Computed values

MgCdO2 (R3m) by r2SCAN shifted to the HSE06 gap → n⊥c (λ = 589 nm) 2.10, refractive index along the c axis at 589 nm 2.06